bare Ru(0001), reaction Hf(NMe2)4 → Hf(NMe2)3* + NMe2* (Hf(NMe2)4 = tetrakis(dimethylamido)hafnium) at a full inhibitor layer of ethanol (bound by EtOH → C2H5O* + ½ H2; 5.7 per nm²), 1.57 nm² cell; r2SCAN+rVV10 (remark: not checked against measurements; from a constrained structure, not a true saddle; the inhibitors move aside, over an unknown barrier); transition-state energy relative to the separated reactants 1.97 eV; activation energy from the adsorbed state 2.65 eV; ΔE$_{TS}$ = E$_{TS}$(with inhibitor) − E$_{TS}$(without inhibitor), best site on each surface 5.17 eV
amorphous SiO2 with 4.1 OH per nm², reaction OH* + MeSH → SMe* + H2O (MeSH = methanethiol), 1.45 nm² cell; r2SCAN+rVV10 (remark: this method missed its lab check on barriers; one patch of a glass that a learned potential made; the reference surface relaxed to a lower form; the slab has a lower form); transition-state energy relative to the separated reactants 1.08 eV